Simulation summary

a-InGaZnO4 model prepared by cooling at 270 K/ps, In atom (with a share of the trapped electrons; neighbours O at 2.17, 2.23, 2.35 and 2.37 Å; nearest metal Ga at 2.71 Å; 1.99 Å from the defect) at an O vacancy (charge 0; the missing O was bonded to 1 In and 2 Ga; nearest metals Ga at 1.7 Å, In at 2.0 Å, Ga at 2.1 Å, Ga at 3.0 Å and Zn at 3.3 Å) | DFT (r2SCAN) (remark: such values missed their lab check, which had only other elements; a learned potential made the glass) | QCC C_Q for In-115 250 MHz | quadrupole asymmetry parameter η 0.29